DFT results

Task: estimate the r2SCAN meta-GGA result for the point defect Sb_Se in a sheet of Sn2S3Se (1 out of 6).
Answer: computed widest gap near the Fermi level 0.536 eV and computed gap between filled and empty levels 0.536 eV

Task: estimate the DFT (PBEsol) result for the point defect Sc_Ni in L12 PtNi3 (1 out of 24).
Answer: substitution energy -1.9 eV

Q: What does DFT-LDA give for In4GaAs4N (#87) (remark: doubtful: it includes the strain energy of another functional's geometry)?
A: The formation energy is 0.0 eV/atom.

Task: estimate the r2SCAN meta-GGA result for Si substituting for P in Mg3Pb3P2TeO14 (P321) (1 in 4).
Answer: net spin moment of the cell 1 μB and largest spin moment on one atom 0.122 μB

Task: estimate the vdW-DF2 result for a 2D sheet of SnGeSSe3 (#8) (1 ML) (remark: doubtful).
Answer: electron affinity 5.8 eV

Q: What does rVV10 give for a neutral native vanadium interstitial in VNi2Te3 (#11) (24-atom host supercell)?
A: The density of states within about 0.4 eV of the Fermi level is 0.696 states/eV per atom, the spin polarisation near the Fermi level is 12.75 %, the net spin moment of the cell is 1.52 μB and the largest spin moment on one atom is 1.049 μB.

Task: estimate the HSE06 hybrid DFT result for the point defect Pb_In (site 3 of 3) in Ba2Ag3In4Ga (#21) (1 out of 12).
Answer: density of states within about 0.4 eV of the Fermi level 0.466 states/eV per atom

Task: estimate the revPBE0 result for Ag4Cd2Sn2Te7Se (#8) (intermediate pair).
Answer: computed widest gap near the Fermi level 1.264 eV and computed gap between filled and empty levels 1.264 eV

Task: estimate the HSE06 hybrid DFT result for ZrMnP(010) (#62) (7.2 Å thick layer).
Answer: computed band gap 0.0 eV

Task: estimate the HSE06 hybrid DFT result for the neutral point defect v_Sc in Mg2Sc6C (#225) (36 atoms per supercell, pure elements as reference) (remark: doubtful: it includes the strain energy of another functional's geometry).
Answer: formation energy 2.3 eV

Task: estimate the HSE12s result for CaScTaIr2(100) (#119) (6.5 Å thick layer).
Answer: density of states within about 0.2 eV of the Fermi level 0.638 states/eV per atom

Task: estimate the r2SCAN+D3(BJ) result for a 2D sheet of AsSeCl (#12) (3-layer slab).
Answer: hole mass (harmonic mean over directions) 0.694 m_e